According to rVV10, a nanosheet of monoclinic MgCd2Cl6 (magnesium cadmium chloride) (C2/m, #12) (N = 2 layers) has an E_vac − E_CBM of 4.38 eV.
At the r2SCAN+D3(BJ) level, the Se_{Sb} (q = 0) defect (site 3 of 3) in monoclinic ScSb3Se6 (Cm, #8) (simulation box of 30 atoms) shows an average outward displacement of the defect's nearest neighbors of 0.125 Å and a maximum displacement of a host atom from its unrelaxed position of 0.241 Å.
At the r2SCAN+D3(BJ)-ATM level, the (110) surface of Rh2ZnGe (Fm-3m) (6.3 Å film) shows an electronic density of states near the Fermi level (within about 0.2 eV) of 0.518 states/eV per atom.
At the HSE level, the (100) surface of CsNa2H3 (Immm) (8.2 Å film) shows a calculated E_gap of 3.77 eV.
At the HSE level, the Ag_{Zn} defect in cubic Au7Zn intermetallic (Fm-3m, #225) (1/4 substitution) shows an electronic density of states near the Fermi level (within about 0.4 eV) of 0.254 states/eV per atom.
According to rVV10, a nanosheet of hexagonal Co2AsTe2 (P6_3/mmc, #194) (N = 3 layers) has an electronic density of states near the Fermi level (within about 0.2 eV) of 0.565 states/eV per atom.
According to rVV10, the (110) surface of SrCaAuAg (F-43m) (10.5 Å film) has a workfunction of 2.90 eV.
At the r2SCAN+D3(BJ)-ATM level, the V_{Al} (q = 0) defect in tetragonal copper aluminum diselenide (P4_2/m, #84) (simulation box of 32 atoms) shows a calculated energy gap between occupied and unoccupied states of 0.000 eV.
According to GGA-PBEsol, the Br_{F} defect (next to 1 Ca and 2 V) in tetragonal CaVF4 (calcium vanadium fluoride) (I4_1md, #109) (1/16 substitution) has a net spin magnetization integrated over the cell of 12 μ_B and a maximum local spin moment of 2.376 μ_B.
At the HSE06+D3(BJ) level, the Br_{S} defect (site 5 of 7) in trigonal Sn2Zr2S7Se (P3m1, #156) (3.57% Br doping) (remark: doubtful) shows a net spin magnetization integrated over the cell of 0.500 μ_B and a maximum local spin moment of 0.070 μ_B.
According to HSE, the (010) facet of monoclinic MgPt2Si2 (magnesium platinum silicide) (C2/m, #12) (film thickness 6.8 Å) (remark: doubtful: it includes the strain energy of another functional's geometry) has a surface energy of 2.06 J m⁻².
At the r²SCAN level, Ga substituting for Si in Sr2AgGeSi2 (Fmmm) (1 in 8) shows an electronic density of states near the Fermi level (within about 0.4 eV) of 0.244 states/eV per atom.
At the r²SCAN level, Te substituting for As (site 2 of 3) in Ga4AlP2As3 (Imm2) (1 in 15) (remark: doubtful) shows a substitutional energy of 1.39 eV.
According to HSE, the V_{In} (q = 0) defect in trigonal Mg3La3AuIn2 intermetallic (P31m, #157) (simulation box of 27 atoms) has an electronic density of states near the Fermi level (within about 0.4 eV) of 0.630 states/eV per atom.
According to MS0, orthorhombic LaPtGa2Ge (lanthanum platinum gallium germanide) (Fmm2, #42) has an electronic density of states near the Fermi level (within about 0.4 eV) of 0.325 states/eV per atom.
According to DFT-LDA, monoclinic Ga3In3P2As4 (Pm, #6) (remark: doubtful: it includes the strain energy of another functional's geometry) has an enthalpy of mixing ΔH_mix from the Pm end members In3PAs2 and Ga3PAs2 of 22.88 meV/atom.
According to r2SCAN+SOC, the (10-10) facet of rhombohedral RbTlI2 (rubidium thallium iodide) (R-3m, #166) (film thickness 5.8 Å) (remark: doubtful: it includes the strain energy of another functional's geometry) has a surface energy of 0.16 J m⁻².
At the DFT-LDA level, a neutral Sc vacancy (site 3 of 3) in Sc5AsTe5 (C2/m) (33-atom cell) shows an electronic density of states near the Fermi level (within about 0.4 eV) of 0.327 states/eV per atom.
At the PBEsol+D3(BJ) level, a nanosheet of monoclinic BiSbS3 (C2/m, #12) (1 monolayer) shows an E_vac − E_CBM of 4.86 eV.
According to r²SCAN, cubic Co8Mn3AlGa4 intermetallic (Pm-3m, #221) has a calculated E_gap of 0.00 eV.
According to r²SCAN, orthorhombic Ta4TiWMo10 intermetallic (Cmmm, #65) has a formation energy from the elements of -0.15 eV/atom.
At the PBEsol+SOC level, the (100) facet of tetragonal Au2Zn2In intermetallic (P4/mbm, #127) (film thickness 7.8 Å) (remark: doubtful) shows a workfunction of 4.57 eV.
At the HSE level, the (110) facet of cubic Fr2NaAlCl6 (francium sodium aluminum chloride) (Fm-3m, #225) (film thickness 14.6 Å) shows an ionization potential of 7.39 eV.
At the r2SCAN+SOC level, the V_{Nb} (q = 0) defect (site 3 of 3) in monoclinic Nb2TiC3 (niobium titanium carbide) (C2/m, #12) (simulation box of 36 atoms) shows an electronic density of states near the Fermi level (within about 0.4 eV) of 0.269 states/eV per atom.